Compound; Space group; Method; Result
LaMgCd2; Fm-3m, #225; r2SCAN meta-GGA; "interband imaginary permittivity ε″ at 0.5 eV 3.5; interband imaginary permittivity ε″ at 0.75 eV 11; interband imaginary permittivity ε″ at 1 eV 22; interband imaginary permittivity ε″ at 1.25 eV 31; interband imaginary permittivity ε″ at 1.5 eV 39; interband imaginary permittivity ε″ at 2 eV 17"
Y2Mg3Rh2; C2/m, #12; r2SCAN meta-GGA; "interband imaginary permittivity ε″ at 3 eV 11; interband imaginary permittivity ε″ at 5 eV 5.8"
CaScZn2; P4/mmm; r2SCAN meta-GGA; "interband imaginary permittivity ε″ at 0.5 eV 37; interband imaginary permittivity ε″ at 0.75 eV 25; interband imaginary permittivity ε″ at 1 eV 16; interband imaginary permittivity ε″ at 1.25 eV 7.4; interband imaginary permittivity ε″ at 1.5 eV 8.5; interband imaginary permittivity ε″ at 2 eV 11"
TiCu8Zn2; C2/m, #12; r2SCAN meta-GGA; "interband imaginary permittivity ε″ at 3 eV 12; interband imaginary permittivity ε″ at 5 eV 7.2"